Computed values

Compound & Symmetry & System & Method & Remark & E$_{vac}$ − E$_{VBM}$ [eV] & observed \\
\hline
Mg2Zn3STe4 & R3m & (11-20) surface, 4.3 Å film & PBEsol & - & 5.56 & - \\
O3 Pd1 Se1 & C2/m & atomically thin sheet, 3 layers & optB88-vdW & - & 5.08 & - \\
F1 Li1 O3 S1 & C2/m & atomically thin sheet, 1 layer & rVV10 & - & 8.31 & - \\
BaGeO3 & P212121 & (100) surface, 6.8 Å film & PBEsol & - & 5.46 & - \\
Cd3 Mg2 S1 Te4(100) surface & Imm2 & 6.7 Å film & HSEsol & - & 6.11 & - \\
Al1 Sb1 Te3(010) surface & P2$_{1}$/m & 4.0 Å film & PBEsol & - & 5.50 & - \\
H1 I1 Sr1 & P4/nmm & atomically thin sheet, 1 layer & r2SCAN+D3(BJ) & - & 6.80 & - \\
Hg1 Se1 Te1 Zn1(100) surface & Pmn2$_{1}$ & 8.5 Å film & optPBE-vdW & - & 5.41 & - \\
Al1 Cl1 O1 & - & neutral chlorine vacancy in a sheet, 24-atom cell & HLE17 & doubtful & 7.82 & - \\
Cs2TiBr5I & I4mm & (100) surface, 3.8 Å film & r2SCAN & - & 6.27 & - \\
KCuTe & P-6m2 & (11-20) surface, 11.0 Å film & LDA & - & 4.09 & - \\
In1 O3 Si1(11-20) surface & P-31m & 9.5 Å film & mBEEF & - & 7.58 & - \\
Hf2 S4 Se2 Zr1 & - & atomically thin sheet & r2SCAN+D3(BJ)-ATM & - & 6.27 & - \\
γ′-GaSe & - & atomically thin sheet, 2 layers & r2SCAN+rVV10 & - & 5.68 & GaSe (phase not stated): ionisation energy 5.4 eV \\
Hg2As3Br & C2/c & (110) surface, 12.1 Å film & r2SCAN+D3(BJ) & - & 5.76 & - \\
Cd3 Hg2 S1 Te4(11-20) surface & R3m & 4.5 Å film & EV93 & - & 4.99 & - \\
Al2 In3 P1 Sb4(010) surface & Cm & 6.6 Å film & PBEsol & - & 4.84 & - \\
Cu1 F3 & C2/m & atomically thin sheet, 1 layer & r2SCAN+D3(BJ) & - & 10.17 & - \\
Ba1 Mg1 O2(001) surface & Pnma & 12.0 Å film & HSE06 & - & 5.70 & - \\
Hf1 Pt1 S6 Sn1 & P312 & atomically thin sheet, 1 layer & HSE06 & - & 7.16 & - \\
Np1 O5 Se1 & - & atomically thin sheet & r2SCAN & - & 6.78 & - \\
SnZnS2 & - & In substituting for Zn in a sheet, 1 in 8 & HSE06 & doubtful & 5.25 & - \\
Cd1 S1 Te2 Zn2(11-20) surface & P3m1 & 6.4 Å film & HSE12 & - & 6.14 & - \\
Hf2SnSe6 & - & sheet & sX-LDA & - & 6.50 & - \\